DFT results

Formula; Case; Method; Remark; Result
As vacancy near the interface of pseudomorphic Al0.25Ga0.75As on GaAs(001); at a depth of 7.8 Å in the Al0.25Ga0.75As from interface 2, with 1 Al + 3 Ga as nearest neighbors; r²SCAN; "one site in one model; not converged with the cell's size; the same calculation in HSE06 missed its lab check"; defect transition level (-1/-3) above EV of GaAs 0.84 eV
As dangling bond (backed by two Ga) with O in place of the As near the interface of Al2O3 on As-terminated GaAs(001); 0.7 Å inside the GaAs from interface 1, where its top As-terminated (001) surface meets Al2O3; TASK; "one site in one model; one charge is only metastable; the carrier is trapped on other atoms nearby; the same calculation in HSE06 missed its lab check"; defect transition level (+1/0) above EV of GaAs -0.27 eV
missing As atom near the interface of a HfO2 film on GaAs(110); interface 1, upper (110) surface of GaAs adjoining HfO2: site 0.9 Å within GaAs, bonded to 3 Ga + 1 Hf; HISS; "one site in one model; a metastable level in HSE06; the defect moves or rebonds away from this site; includes a wider rearrangement of the stack; not converged with the cell's size; the same calculation in HSE06 missed its lab check"; defect transition level (-2/-3) above EV of GaAs 1.14 eV